At the GGA-PBEsol level, tetragonal NaAgO (space group P42/mmc) shows an energy relative to the ordered F-43m structure of -24.21 meV atom⁻¹. According to optB86b-vdW, tetragonal LuPtBi (space group P42/mmc) (remark: doubtful: it includes the strain energy of another functional's geometry) has an energy relative to the ordered F-43m structure of 287.9 meV atom⁻¹.